Simulation summary

| compound | space group | system | theory | ionisation energy [eV] |
|---|---|---|---|---|
| Na<sub>2</sub>Li<sub>2</sub>PbSb<sub>2</sub> | #166 | (10-11) surface plane, slab thickness = 8.4 Å | r2SCAN meta-GGA | 3.9 |
| Sn<sub>3</sub>O<sub>4</sub> | #55 | (1 0 0) surface plane, slab thickness = 14.6 Å | HSE06 hybrid DFT | 5.6 |